- Hf$_3$TiRu$_2$ intermetallic (P4/mmm): r2SCAN meta-GGA EFG tensor eigenvalue V$_{zz}$ for Ti 3.53 ×10²¹ V/m², (V$_{xx}$ − V$_{yy}$)/V$_{zz}$ at the Ti site 0.00, absolute value of eQV_zz/h at the titanium nucleus 21.1 MHz, highest NQR transition frequency for Ti 4.52 MHz, EFG tensor eigenvalue V$_{zz}$ for Ru -2.53 ×10²¹ V/m², (V$_{xx}$ − V$_{yy}$)/V$_{zz}$ at the Ru site 0.00
- sodium yttrium titanium sulfide Na$_2$YTiS$_4$ (P2/m): r2SCAN meta-GGA EFG tensor eigenvalue V$_{zz}$ for Y 1.58 ×10²¹ V/m², (V$_{xx}$ − V$_{yy}$)/V$_{zz}$ at the Y site 0.94, EFG tensor eigenvalue V$_{zz}$ for Ti -6.89 ×10²¹ V/m², (V$_{xx}$ − V$_{yy}$)/V$_{zz}$ at the Ti site 0.79, absolute value of eQV_zz/h at the titanium nucleus 41.2 MHz, highest NQR transition frequency for Ti 8.23 MHz
- Cl<sub>6</sub>Cs<sub>2</sub>Ru (Fm-3m): r²SCAN+rVV10 EFG tensor eigenvalue V$_{zz}$ for Cs -1.47 ×10²¹ V/m², (V$_{xx}$ − V$_{yy}$)/V$_{zz}$ at the Cs site 0.44, absolute value of eQV_zz/h at the cesium nucleus 0.122 MHz, highest NQR transition frequency for Cs 0.026 MHz, EFG tensor eigenvalue V$_{zz}$ for Ru 21.2 ×10²¹ V/m², (V$_{xx}$ − V$_{yy}$)/V$_{zz}$ at the Ru site 0.14
- Mn2GeC (P63/mmc): r2SCAN meta-GGA EFG tensor eigenvalue V$_{zz}$ for Mn -1.23 ×10²¹ V/m², (V$_{xx}$ − V$_{yy}$)/V$_{zz}$ at the Mn site 0.00, absolute value of eQV_zz/h at the manganese nucleus 9.82 MHz, highest NQR transition frequency for Mn 2.95 MHz, EFG tensor eigenvalue V$_{zz}$ for Ge -14.8 ×10²¹ V/m², (V$_{xx}$ − V$_{yy}$)/V$_{zz}$ at the Ge site 0.00
- C$_8$H$_{10}$Br$_2$ (C2/c): r²SCAN+rVV10 EFG tensor eigenvalue V$_{zz}$ for Br 69.1 ×10²¹ V/m², (V$_{xx}$ − V$_{yy}$)/V$_{zz}$ at the Br site 0.10, absolute value of eQV_zz/h at the bromine nucleus 516 MHz, highest NQR transition frequency for Br 258 MHz
- Na4In3GaO8 (R-3m): r2SCAN meta-GGA EFG tensor eigenvalue V$_{zz}$ for In 5.64 ×10²¹ V/m², (V$_{xx}$ − V$_{yy}$)/V$_{zz}$ at the In site 0.26, absolute value of eQV_zz/h at the indium nucleus 105 MHz, highest NQR transition frequency for In 17.4 MHz, EFG tensor eigenvalue V$_{zz}$ for Ga 1.76 ×10²¹ V/m², (V$_{xx}$ − V$_{yy}$)/V$_{zz}$ at the Ga site 0.00
- monoclinic RbKIn2Cl4 (P2/m): r²SCAN+rVV10 EFG tensor eigenvalue V$_{zz}$ for Rb -0.55 ×10²¹ V/m², (V$_{xx}$ − V$_{yy}$)/V$_{zz}$ at the Rb site 0.75, absolute value of eQV_zz/h at the rubidium nucleus 1.79 MHz, highest NQR transition frequency for Rb 0.974 MHz, EFG tensor eigenvalue V$_{zz}$ for K 0.24 ×10²¹ V/m², (V$_{xx}$ − V$_{yy}$)/V$_{zz}$ at the K site 0.62
- CeClNbO$_4$ (C2/m): r2SCAN meta-GGA EFG tensor eigenvalue V$_{zz}$ for Ce -9.26 ×10²¹ V/m², (V$_{xx}$ − V$_{yy}$)/V$_{zz}$ at the Ce site 0.75, EFG tensor eigenvalue V$_{zz}$ for Nb 8.15 ×10²¹ V/m², (V$_{xx}$ − V$_{yy}$)/V$_{zz}$ at the Nb site 0.61, absolute value of eQV_zz/h at the niobium nucleus 63.0 MHz, highest NQR transition frequency for Nb 10.2 MHz